Simulation summary

Rb6HgSe4 (11-20) (space group P63mc, no. 186), terminated by Rb over RbSe by r2SCAN+rVV10 => surface energy 0.3 J m-2
ordered inverse spinel Zn2TiO4 (110), terminated by a half-occupied layer of Zn over O by DFT (r2SCAN) => surface energy 1.1 J m-2
RbGd2CuSe4 (space group Cmcm), (001) surface, ending in half a plane of RbCuSe over Se by r2SCAN+rVV10 => surface energy 0.6 J m-2
NaCl-type HgSe (110), terminated by HgSe over HgSe by DFT (r2SCAN) => surface energy 0.5 J m-2
ZrCr5P3 (space group P21/m), (10-1) surface, ending in Zr over 2 Cr by DFT (r2SCAN) => surface energy 1.7 J m-2
Zr2Ga (100) (space group I4/mcm, no. 140), terminated by a half-occupied layer of Ga over Zr by DFT (r2SCAN) => surface energy 2.1 J m-2
Sr3Ge2N2 (100) (space group P21/m, no. 11), terminated by Ge over Sr by DFT (r2SCAN) => surface energy 0.8 J m-2
Cr2Al (space group I4/mmm), (101) surface, ending in Cr over Al by DFT (r2SCAN) => surface energy 2.2 J m-2
LiRh (0001) (space group P-6m2, no. 187), terminated by a half-occupied layer of Li over Rh by DFT (r2SCAN) => surface energy 1.3 J m-2
CaPtIn (001) (space group Pnma, no. 62), terminated by Ca over Pt by DFT (r2SCAN) => surface energy 1.1 J m-2
Li4TeO5 (-121) (space group P-1, no. 2), terminated by 0.5 O (out of Li4TeO5) over Li4TeO4.5 (out of Li4TeO5) and Li4TeO5 by DFT (r2SCAN) => surface energy 0.9 J m-2
Ba3Y2Cu2PtO10 (11-1) (space group C2/m, no. 12), terminated by O over BaCu by DFT (r2SCAN) => surface energy 0.9 J m-2
VSe4 (010) (space group C2/c, no. 15), terminated by Se over 2 Se by r2SCAN+rVV10 => surface energy 0.2 J m-2
CaLa5In3 (10-11) (space group P-62m, no. 189), terminated by a half-occupied layer of LaIn over La by DFT (r2SCAN) => surface energy 0.9 J m-2
m-Ni4B3 (110), terminated by B over B and 2 Ni by DFT (r2SCAN) => surface energy 2.2 J m-2
Ba3SrBiO6 (space group R-3), (10-11) surface, ending in half a plane of Bi over O and BaO by DFT (r2SCAN) => surface energy 0.7 J m-2